initially bare Si(100), with buckled dimers (p(2×2)), then modified (added Cl: 3.4 per nm²), recoil ejection of Cl from the surface, kick along the outward normal to the Cl atom, which has 1 Cl-Si bond to the surface and is outermost, 1.18 nm² cell at 0 K by r²SCAN molecular dynamics (remark: this method missed its lab check on differences between elements' cohesive energies; from the kinematics of one elastic head-on hit from behind, so not a sputtering threshold) -> minimum incident He ion energy to reach the recoil threshold 13.9 eV, minimum incident Ne ion energy to reach the recoil threshold 5.46 eV, minimum incident Ar ion energy to reach the recoil threshold 5.07 eV, minimum incident Kr ion energy to reach the recoil threshold 6.04 eV, minimum incident Xe ion energy to reach the recoil threshold 7.54 eV, electron beam energy at the knock-on threshold 76.0 keV